LDA predicts that a sheet of In2SeS has a calculated energy gap of 1.74 eV.
PW91 predicts that ordered Na0.75Li0.25Br in P-43m has an effective mass of electrons of 0.42 m₀.
SCAN predicts that AuSn8Sb in C222 (remark: doubtful: the k-mesh, or the interpolation on it, may be too coarse) has a N(E) within ~0.2 eV of E_F of 0.508 states/eV per atom.
rev-vdW-DF2 predicts that 2H-PbI2 in P-3m1 (-3% biaxial strain in the (0001) plane) has a lattice strain Δd/d_0 of the (0001) planes of 2.994 %.
PBEsol gives Ga5Al5C6As2 in P3m1 a N(E) within ~0.4 eV of E_F of 0.118 states/eV per atom.
PBEsol gives a free-standing 2D crystal of SnBiSbTe4 (+3% biaxial strain in its plane) a calculated energy gap of 0.41 eV.
r²SCAN gives HfSn3O8 in Cmmm (at 4.5 GPa) a directionally averaged hole effective mass (harmonic mean) of 0.975 m₀.
LDA predicts that Ga3PAs2 in P3m1 (remark: without LO-TO splitting) has a highest-frequency Γ mode without LO–TO splitting of 369 cm^-1.